Simulation summary

## MgSn3O4 (space group P4mm), at 0.5 GPa
r2SCAN+D3(BJ) results
calculated bandgap: 1.05 eV

## Be3CdS3Se (space group Pmm2)
hybrid DFT (HSE06) results
calculated bandgap: 3.55 eV